Computed values

DFT-LDA predicts that a (101)-oriented epsilon-titanium(II) hydride surface in I4/mmm (10.2 Å thin film) (remark: doubtful: it includes the strain energy of another functional's geometry) has a surface energy of 1.75 J m-2.